Simulation summary

decomposition of surface-bound MoCl4 to surface-bound MoCl3 and Cl on Mo(321) with 10.8 coadsorbed O atoms per nm², 1.11 nm² cell / r2SCAN+rVV10//rev-vdW-DF2 (remark: the same calculation in rev-vdW-DF2 missed its lab check on clean surfaces' barriers; the layer rearranges into a higher form than its reference, and a lower one may exist) / Ea,app (from the gas-phase reactant) -3.12 eV / TS energy shift, covered minus clean surface, gas-referenced 3.04 eV
CH3CH(CH3)OH* → CH3CH(CH2)OH* + H* on Rh(111) with 2.5 Me-amd per nm², 1.57 nm² cell, Me-amd: N,N'-dimethylacetamidinate / r2SCAN+rVV10//rev-vdW-DF2 (remark: the same calculation in rev-vdW-DF2 missed its lab check on clean surfaces' barriers; any barrier to entering the layer is left out; the slab's lower magnetic state isn't used) / Ea,app (from the gas-phase reactant) -0.22 eV